First-principles data

Q: What does HSE06 give for As1 In4 P1 Sb2 (space group Cm)?
A: The ΔH$_f$ is -0.24 eV per atom.

Task: estimate the HISS result for Al3 Cu1 Nb1 Ta1 (space group R3m) (+2% uniaxial strain along [1-100]).
Answer: E(ε) − E(0) 5.707 meV/atom and stress along the uniaxial loading direction (positive for tension) 5.999 GPa

Q: What does r2SCAN+SOC give for As1 Bi1 P1 Sb1 Sc4 (space group P2/m) (remark: doubtful: it includes the strain energy of another functional's geometry)?
A: The ΔH$_f$ is -1.30 eV per atom.

Task: estimate the AM05 result for As2 Ba1 Cu1 Sr1 (space group Cmc2$_1$).
Answer: volume per atom 27.7 Å3/atom

Q: What does r2SCAN give for Ag2 Cr1 O2 (space group P$\bar{3}$m1) (remark: without LO-TO splitting)?
A: The highest phonon wavenumber at q = 0 (without LO–TO splitting) is 582 1/cm.

Task: estimate the r2SCAN+D3(BJ)-ATM result for Ba1 Cl1 H1 S1 (space group P6$_3$mc).
Answer: static dielectric constant ε$_0$ 7.8

Q: What does OFR2 give for Ca1 Ga2 N4 Si1 (space group I$\bar{4}$2m)?
A: The ΔH$_f$ is -0.93 eV per atom.

Task: estimate the PBEsol result for Ag1 Cl6 Na2 Sc1 (space group R$\bar{3}$).
Answer: effective mass of electrons 1.40 m₀

Task: estimate the HSE12s result for C6 Si3 Ta2 Ti1 (space group P3m1).
Answer: DOS within ~0.4 eV of E$_F$ 0.256 states/eV per atom

Task: estimate the r2SCAN+rVV10 result for MoWOF8 (space group Cm) (remark: doubtful: the cells may be in different spin or electronic states, so their differences needn't come from the stated change).
Answer: ΔH$_f$ -2.68 eV per atom

Q: What does r2SCAN give for As2 Cd1 P2 Sn2 Zn1 (space group C2) (+1% uniaxial strain along [001])?
A: The distance from Sn to its farthest first-shell neighbor is 2.615 Å and the mean ε$_{trans}$ is -0.342 %.

Task: estimate the PBEsol result for Na1 O6 Sc1 Ti2 (space group R3).
Answer: elastic modulus C$_{44}$ 52.41 GPa, Γ-point frequency of the computational cell's topmost phonon branch 795.1 1/cm, VRH Poisson's ratio 0.303, longitudinal wave speed c$_L$ in a polycrystal 7.733 km/s, isotropic aggregate V$_S$ 4.107 km/s and elastic Debye temperature θ$_D$ 617.8 K

Task: estimate the PBEsol result for ordered Mg$_{0.2}$Hg$_{0.8}$Se (space group R3m).
Answer: ΔH$_f$ -0.40 eV per atom

Task: estimate the r2SCAN result for Ag1 Ca2 I1 O6 (space group R3) (+3% uniaxial strain along [1-100]) (remark: without LO-TO splitting).
Answer: highest phonon wavenumber at q = 0 (without LO–TO splitting) 666 1/cm

Task: estimate the PBEsol result for CaLa2TiO6 (space group R-3).
Answer: volume per atom 13.4 Å3/atom

Task: estimate the PBEsol result for CrB-type HfAl.
Answer: isotropic aggregate V$_S$ 2.893 km/s and elastic Debye temperature θ$_D$ 361.2 K